Simulation summary

formula  space group  case  measured  method  formation energy [eV per atom]
U3CS  Cmcm, No. 63  -  -  r²SCAN  -0.67
DyCuAs2  P4/nmm  -  -  GGA-PBE  -0.82
HgCdAsI  Pmma  -  -  r²SCAN+rVV10  -0.31
MnPdF6 (manganese palladium fluoride)  R-3, No. 148  -  -  GGA-PBE  -1.89
Pr2O2Se (praseodymium oxyselenide)  P-3m1, No. 164  -  -  GGA-PBE  -2.94
NiO(OH)  Cm  -  NiO(OH) (phase not stated): formation enthalpy -391.2 kJ/mol (298 K)  r²SCAN+rVV10  -1.08
Cs2SrCaBi2  P21/m  -  -  r²SCAN  -0.87
Pb4O(PO4)2  C2, No. 5  -  -  GGA-PBE  -1.76
SrCdSe2  Pnma  no spin  -  r²SCAN+rVV10  -1.50
Lu2Pt3Si (lutetium platinum silicide)  P-1, No. 2  -  -  r²SCAN  -1.25
Cu3TaSe2S2  Cmm2, No. 35  -  -  GGA-PBE  -0.58
Fe3CoSi4 (iron cobalt silicide)  R3, No. 146  -  -  r²SCAN  -0.34
LiGaH4  Imma  -  -  r²SCAN  -0.13
CaMn2(OH)8  I41/a, No. 88  -  -  r²SCAN+U+rVV10  -1.60
Cs2CrTiCl6 (cesium chromium titanium chloride)  P21/c, No. 14  -  -  r²SCAN+U  -1.95
KOs2O6 (potassium osmium oxide)  I4122, No. 98  -  -  r²SCAN+rVV10  -1.33
Au-Be compound Au2Be  I4/mmm, No. 139  -  -  r²SCAN  -0.12
Ti3O (titanium oxide)  R-3c, No. 167  -  -  r²SCAN  -1.52
Y2CI2  P-3m1, No. 164  -  -  r²SCAN+D4  -1.20
GePN3  P21, No. 4  -  -  r²SCAN+rVV10  -0.33
SrBiFe2O6 (strontium bismuth iron oxide)  R-3, No. 148  -  -  r²SCAN  -1.85
Tl2HgSiSe4  I-42m  -  -  r²SCAN+rVV10  -0.47
PbPdF6 (lead palladium fluoride)  R-3m, No. 166  -  -  r²SCAN  -1.93
Al2(CN2)3  C2/m, No. 12  -  -  r²SCAN+rVV10  -0.54